First-principles data

* RuReO4 [Pnc2]: DFT (r2SCAN) largest atomic magnetic moment 0.31 Bohr magnetons, magnetisation μ0M 0.00 T, unsigned degree of spin polarisation at EF 0.00 %, FM stabilisation energy against the most favourable competing order -23 meV per magnetic atom
* tetragonal molybdenum(IV) oxide: r²SCAN+U largest atomic magnetic moment 1.24 Bohr magnetons, magnetisation μ0M 0.67 T, unsigned degree of spin polarisation at EF 100 %
* CrHfNSe2 [P21/m]: r²SCAN+rVV10 (remark: the magnetic order is undecided) largest atomic magnetic moment 3.08 Bohr magnetons, magnetisation μ0M 0.40 T, unsigned degree of spin polarisation at EF 98 %, FM stabilisation energy against the most favourable competing order 0.0 meV per magnetic atom
* La3V4Fe3 [P4/nmm]: DFT (r2SCAN) largest atomic magnetic moment 2.16 Bohr magnetons, magnetisation μ0M 0.10 T, unsigned degree of spin polarisation at EF 19 %
* CaMn3Ge [Cm]: DFT (r2SCAN) (remark: the magnetic order is undecided) largest atomic magnetic moment 3.89 Bohr magnetons, magnetisation μ0M 0.00 T, unsigned degree of spin polarisation at EF 0.00 %, FM stabilisation energy against the most favourable competing order -178 meV per magnetic atom
* Li4NbO5 [C2/c]: DFT (r2SCAN) (remark: the magnetic order is undecided) largest atomic magnetic moment 0.76 Bohr magnetons, magnetisation μ0M 0.13 T, FM stabilisation energy against the most favourable competing order 0.0 meV per magnetic atom
* GaReI6 [P6322]: r²SCAN+rVV10 largest atomic magnetic moment 1.62 Bohr magnetons, magnetisation μ0M 0.00 T, FM stabilisation energy against the most favourable competing order -7 meV per magnetic atom
* TaFe2B4 [Immm]: DFT (r2SCAN) largest atomic magnetic moment 1.95 Bohr magnetons, magnetisation μ0M 0.00 T, unsigned degree of spin polarisation at EF 0.00 %, FM stabilisation energy against the most favourable competing order -63.5 meV per magnetic atom